Simulation summary

We ran r²SCAN on the Cs2SrZn2Se4 (010) surface (No. 12) (6.3 Å film) and found that its ionization potential (IP) is 3.55 eV. When the (010) surface of In3GaN2As2 (Cm) (5.7 Å film) is calculated with HISS, the ionization potential (IP) is 5.78 eV. We ran DFT-LDA on the AuAsO4 (100) surface (No. 82) (6.0 Å film) and found that its ionization potential (IP) is 7.88 eV. We ran HSE on the K2CuIrH6 (11-20) surface (No. 164) (8.4 Å film) and found that its ionization potential (IP) is 4.33 eV. We ran DFT-LDA on a sheet of 1T-HfSe2 (P-3m1) (1 layer) and found that its ionization potential (IP) is 5.72 eV. When the Pb4SnS4Se (010) surface (No. 8) (4.2 Å film) is calculated with GGA-PBEsol, the ionization potential (IP) is 4.74 eV. We ran BLYP on the hexagonal LaH3O3 (0001) surface (5.7 Å film) and found that its ionization potential (IP) is 5.23 eV. When the RbCl2F (110) surface (No. 123) (8.4 Å film) is calculated with r²SCAN, the ionization potential (IP) is 6.48 eV. We ran TASK on the (001) surface of AlP (P42/mnm) (3.9 Å film) and found that its ionization potential (IP) is 6.31 eV. When a neutral Mo-on-Se antisite (site 3 of 4) in a sheet of WMo3Se4Te4 (72-atom cell) is calculated with DFT-LDA (remark: doubtful), the ionization potential (IP) is 4.84 eV. We ran DFT-LDA on the Cs2CdAsH (010) surface (No. 11) (4.5 Å film) and found that its ionization potential (IP) is 3.09 eV. When the CsAuS (010) surface (No. 63) (8.4 Å film) is calculated with DFT-LDA, the ionization potential (IP) is 4.19 eV. We ran r²SCAN on the Ruddlesden-Popper Ba2SnO4 (100) surface (No. 139) (8.3 Å film) and found that its ionization potential (IP) is 4.18 eV. When the Na4UO5 (001) surface (No. 87) (6.9 Å film) is calculated with HISS+SOC, the ionization potential (IP) is 5.11 eV. When the Cu2AlBSe4 (100) surface (No. 82) (5.4 Å film) is calculated with r²SCAN (remark: doubtful: the cells may differ in a second way, such as a distortion that only some of them made, so their differences needn't come from the stated change), the ionization potential (IP) is 5.85 eV. When the γ-MnO2 (001) surface (No. 12) (10.5 Å film) is calculated with r²SCAN+rVV10 (remark: not the ground state), the ionization potential (IP) is 7.34 eV.